Crystal & System & Theory & Remark & Result \\
\hline
amorphous In-Ga oxide (In:Ga = 1:1) & In atom (bonded to 5 O; 3.39 Å from the defect) at an O vacancy holding one H (charge +1; as H on metal; the missing O was bonded to 2 In and 2 Ga; nearest metals Ga at 2.1 Å, In at 2.2 Å, Ga at 2.4 Å, In at 2.9 Å and In at 3.4 Å) & r2SCAN & not checked against measurements; a learned potential made the glass; the structure isn't a minimum in HSE06; without the cell's charged background, about 0.2 eV higher per unit of positive charge; with the core hole its sign may differ & initial-state In 1s core-level shift (CLS) from the mean In binding energy in the defect-free film 0.19 eV; initial-state In 1s core-level binding energy shift relative to the same atom in the defect-free structure 0.03 eV \\
amorphous indium gallium zinc oxide with an atomic ratio of In:Ga:Zn = 5:1:6 & In atom (bonded to 6 O; 3.55 Å from the defect) at an O vacancy with one H 2.0 Å away (charge -1; as H on metal; the missing O was bonded to 1 In, 1 Ga and 1 Zn; the metals nearest to the vacant site are Zn at 1.6 Å, Ga at 1.7 Å, In at 2.3 Å, Zn at 3.4 Å and In at 3.4 Å) & r2SCAN & not checked against measurements; a learned potential made the glass; it may ionize in a larger cell; metals trap two of the electrons, and in HSE06 such forms are almost never as stable as charge +1; without the cell's charged background, about 0.2 eV higher per unit of positive charge; with the core hole its sign may differ & initial-state In 1s core-level shift (CLS) from the mean In binding energy in the defect-free film 0.21 eV; initial-state In 1s core-level binding energy shift relative to the same atom in the defect-free structure 0.07 eV \\
amorphous In-Ga-O with In:Ga = 2:1 & In atom (neighbours O at 2.05, 2.08, 2.16, 2.27 and 2.29 Å; nearest metal Ga at 3.00 Å), defect-free, melt-quenched sample 8 & r2SCAN & not checked against measurements; a learned potential made the glass & initial-state In 1s core-level shift (CLS) from the mean In binding energy in the defect-free film 0.36 eV \\
amorphous InGaZnO4 & In atom (bonded to 5 O; 3.91 Å from the defect) at an O vacancy holding one H (charge -1; as H on metal; the missing O was bonded to 3 In and 1 Zn; nearest metals In at 1.7 Å, Zn at 1.7 Å, In at 2.1 Å, In at 2.5 Å and Ga at 3.6 Å) & r2SCAN & not checked against measurements; a learned potential made the glass; it may ionize in a larger cell; metals trap two of the electrons, and in HSE06 such forms are almost never as stable as charge +1; without the cell's charged background, about 0.2 eV higher per unit of positive charge; with the core hole its sign may differ & initial-state In 1s core-level shift (CLS) from the mean In binding energy in the defect-free film 0.16 eV; initial-state In 1s core-level binding energy shift relative to the same atom in the defect-free structure 0.06 eV \\
amorphous In-Ga oxide (In:Ga = 1:2) & In atom (bonded to 5 O; 1.99 Å from the defect) at an O vacancy (charge +2; the missing O was bonded to 2 In and 2 Ga; nearest metals In at 2.0 Å, Ga at 2.3 Å, Ga at 2.4 Å, In at 2.5 Å and In at 3.5 Å) & r2SCAN & not checked against measurements; a learned potential made the glass; without the cell's charged background, about 0.2 eV higher per unit of positive charge; with the core hole its sign may differ & initial-state In 1s core-level shift (CLS) from the mean In binding energy in the defect-free film 0.06 eV; initial-state In 1s core-level binding energy shift relative to the same atom in the defect-free structure 0.18 eV \\
amorphous indium gallium zinc oxide with an atomic ratio of In:Ga:Zn = 3:2:1 & In atom (bonded to 5 O; 2.49 Å from the defect) at interstitial H (charge -1; as a hydroxyl; nearest metals Ga at 2.3 Å, In at 2.5 Å, Ga at 2.5 Å, In at 2.6 Å and In at 2.9 Å) & r2SCAN & not checked against measurements; a learned potential made the glass; metals trap two of the electrons, and in HSE06 such forms are almost never as stable as charge +1; includes a lasting rearrangement of the glass; without the cell's charged background, about 0.2 eV higher per unit of positive charge; with the core hole its sign may differ & initial-state In 1s core-level shift (CLS) from the mean In binding energy in the defect-free film -0.18 eV; initial-state In 1s core-level binding energy shift relative to the same atom in the defect-free structure 0.31 eV \\
amorphous In-Zn-O with In:Zn = 1:2 & In atom (bonded to 5 O and 1 H; to 5 O without the defect; 1.96 Å from the defect) at interstitial H (charge -1; as H on metal; nearest metals Zn at 1.8 Å, In at 2.0 Å, Zn at 2.8 Å, Zn at 3.0 Å and In at 3.0 Å) & r2SCAN & not checked against measurements; a learned potential made the glass; usually not the lowest form at this charge; without the cell's charged background, about 0.2 eV higher per unit of positive charge; with the core hole its sign may differ & initial-state In 1s core-level shift (CLS) from the mean In binding energy in the defect-free film -0.12 eV; initial-state In 1s core-level binding energy shift relative to the same atom in the defect-free structure -0.37 eV \\